Simulation summary

## monoclinic intermetallic PtPdIn (C2/m), shear strain of +3.6% between the [010] and [001] directions
PET-OMAD-S (machine-learned potential) results
strain-induced change in total energy: 4.266 meV atom⁻¹
shear stress: 2.332 GPa

## monoclinic SnPb4SeTe4 (C2/m), [001] axis strained uniaxially by +1%
MACE-MPA-0 (machine-learned potential) results
strain-induced change in total energy: 0.365 meV atom⁻¹
σ (uniaxial, tension positive): 0.352 GPa

## tetragonal ordered Mg0.5Zn0.5Te (I-42d), (110)-plane biaxial strain: +0.5%
PET-OMAD-S (machine-learned potential) results
strain-induced change in total energy: 0.358 meV atom⁻¹
average in-plane normal stress (+ tensile, − compressive): 0.358 GPa

## trigonal cesium lithium indium fluoride (Cs2LiInF6) (P-3m1), shear strain of +0.75% between the [11-20] and [0001] directions
r²SCAN+rVV10 results
strain-induced change in total energy: 0.025 meV atom⁻¹
shear stress: 0.059 GPa

## orthorhombic calcium thorium sulfide (Ca2ThS4) (Cmmm), [001] axis strained uniaxially by -3%
DFT (r2SCAN) results
strain-induced change in total energy: 7.388 meV atom⁻¹
σ (uniaxial, tension positive): -2.868 GPa

## SrCaO4 (C2), -3% biaxial strain in the (001) plane
DFT (r2SCAN) results
strain-induced change in total energy: 13.04 meV atom⁻¹
average in-plane normal stress (+ tensile, − compressive): -4.936 GPa

## monoclinic La4Se3SCl4 (Pm), (001)-plane biaxial strain: -1.2%
DFT (PBEsol) results
strain-induced change in total energy: 2.696 meV atom⁻¹
average in-plane normal stress (+ tensile, − compressive): -1.531 GPa

## orthorhombic chromium boride (CrB) (Cmcm), shear strain of +3.6% between the [100] and [010] directions
SevenNet-l3i5 (machine-learned potential) results
strain-induced change in total energy: 4.962 meV atom⁻¹
shear stress: 5.260 GPa